Simulation summary

[PBE] ZrSSe, sheet: ionisation energy = 5.8 eV
[PBE] MoSSe, sheet (remark: doubtful): ionisation energy = 6.0 eV
[LDA] WO₂, sheet: ionisation energy = 6.5 eV
[PBE] HfTe₂, sheet, +3% biaxial strain in its plane: ionisation energy = 4.8 eV
[PBE] MnBi₂S₄, sheet: ionisation energy = 5.6 eV
[HSE06] SnZnSSe, sheet (remark: doubtful): ionisation energy = 5.2 eV
[PBE] GeS, sheet: ionisation energy = 5.1 eV
[HSE06] Li4OI2, sheet: ionisation energy = 6.7 eV
[r2SCAN+D3(BJ)] BiSbSe3, sheet, +2% uniaxial strain along a shortest lattice vector (remark: doubtful): ionisation energy = 5.9 eV
[PBEsol] GeBi₂Te₄, sheet: ionisation energy = 5.3 eV
[HSE06@PBE] In6TeS5, sheet, -1.5% uniaxial strain along a shortest lattice vector (remark: doubtful): ionisation energy = 6.8 eV
[PW91] SnO, sheet: ionisation energy = 5.5 eV
[PBEsol] HgNbSeS₂, sheet: ionisation energy = 6.0 eV
[r2SCAN] ordered Hf₀.₅Zr₀.₅Se₃, sheet, +1% biaxial strain in its plane (remark: doubtful): ionisation energy = 5.6 eV
[PBEsol] PbSnNF, sheet, -1.2% biaxial strain in its plane (remark: doubtful): ionisation energy = 5.2 eV
[PBE] SnZrF₆, sheet, -1% biaxial strain in its plane: ionisation energy = 6.9 eV